First-principles data

monoclinic InAlSnF6 [Cm, no. 8] was studied in r2SCAN, where its RI for light linearly polarised in the direction θ = 12° (from z), φ = 180° (from x) equals 1.724, its refractive index for light polarized along the b axis equals 1.743 and its RI for light linearly polarised in the direction θ = 78° (from z), φ = 0° (from x) equals 1.797.
Within r²SCAN+U, orthorhombic terbium manganite is found to have a ΔHf of -3.1 eV/atom.
Within r²SCAN + spin-orbit coupling, holes in orthorhombic ordered SnSe0.5S0.5 [Pmn21, no. 31] (remark: The undoped crystal's own electrons and holes change the coefficient by 10 μV/K or more up to 10¹⁸ per cm³ at 900 K, and the second set's often at heavier doping and lower temperature too. Those values hang on the gap, and on giving electrons and holes the same relaxation time. r2SCAN usually makes a gap too narrow. HSE06 gives these bands a gap of 1.01 eV) is found to have a thermoelectric power (TEP) at 300 K with doping of 1e+18 per cubic centimetre of 499 uV/K, a thermoelectric power (TEP) at 300 K with doping of 1e+19 per cubic centimetre of 301 uV/K, a thermoelectric power (TEP) at 300 K with doping of 1e+20 per cubic centimetre of 112 uV/K and a thermoelectric power (TEP) at 300 K with doping of 1e+21 per cubic centimetre of 26 uV/K.
orthorhombic K2ZnCl4 (potassium tetrachlorozincate) [Pna21, no. 33] was studied in r²SCAN and r²SCAN+rVV10 (remark: has imaginary modes), where its ε_inf equals 2.53, its index of refraction (n) equals 1.59, its birefringence equals 0.027, its normal-incidence reflectivity from ε∞ equals 0.052, its αel equals 15.5 Å³ per formula unit and its largest ωLO among the polar modes equals 342 cm-1.
cubic NiSeS [P213, no. 198] (evaluated at temperature T = 300 K) was studied in r2SCAN, where its phonon thermal conductivity (κph) equals 7.4 W/mK, its isotope-pure lattice thermal conductivity (LTC) equals 7.7 W/mK, its lattice thermal conductivity including grain-boundary scattering (100 nm grains) equals 4.8 W/mK, its lattice thermal diffusivity equals 3.3 mm²/s, its volumetric heat capacity at constant volume equals 2.26 MJ/(m³ K) and its Cv-weighted anharmonic phonon linewidth as % of frequency equals 0.89.
rhombohedral ZnBeS2 [R3m, no. 160] (evaluated at temperature T = 600 K) was studied in r2SCAN, where its frequency at 50% cumulative lattice thermal conductivity equals 71 cm-1 and its frequency at 90% cumulative lattice thermal conductivity equals 205 cm-1.
VO2 [P-1] was studied in r²SCAN+U, where its single-axis rms displacement u_rms (V, 0 K) equals 0.039 Å and its single-axis rms displacement u_rms (O, 0 K) equals 0.056 Å.
Within r²SCAN+rVV10, tetragonal ordered Mg0.4Cd0.6Te0.2S0.8 [I-4m2, no. 119] (evaluated at temperature T = 300 K) is found to have a median speed of heat-carrying phonons along the highest-κ direction of 1.5 km/s and a median τ of heat-carrying phonons along the κ_max direction of 12 ps.
Within r²SCAN + spin-orbit coupling, orthorhombic AgSbS [Pnma, no. 62] (remark: The undoped crystal's own electrons and holes change the coefficient by 10 μV/K or more up to 10¹⁸ per cm³ at 300 K, up to 10¹⁹ at 600 K and up to 10²⁰ at 900 K, and the second set's often at heavier doping and lower temperature too. Those values, of which some even have their sign reversed, hang on the gap, and on giving electrons and holes the same relaxation time. r2SCAN usually makes a gap too narrow. HSE06 gives these bands a gap of 0.70 eV) is found to have a relaxation-time-normalized electrical conductivity of the undoped crystal at 300 K of 0.016 ×10¹⁸ per Ω m s, a relaxation-time-normalized electrical conductivity of the undoped crystal at 600 K of 0.48 ×10¹⁸ per Ω m s and a relaxation-time-normalized electrical conductivity of the undoped crystal at 900 K of 2.0 ×10¹⁸ per Ω m s.
Within r2SCAN, kyawthuite (bismuth antimonate) (evaluated at temperature T = 600 K) is found to have a median mean free path (MFP) of heat-conducting phonons of 11 nm, a κ-weighted median phonon speed of 2.3 km/s and a median τ of heat-carrying phonons of 5.6 ps.
monoclinic Ag2HgGeTe2S2 [C2, no. 5] was studied in r²SCAN+rVV10, where its Ge–S nearest-neighbor distance equals 2.24 Å, its Ag–S nearest-neighbor distance equals 2.49 Å, its Ge–Te nearest-neighbor distance equals 2.61 Å and its Hg–S nearest-neighbor distance equals 2.69 Å.
wurtzite-stannite Ag2ZnGeS4 was studied in r2SCAN, where its V/N equals 21 Å^3/atom.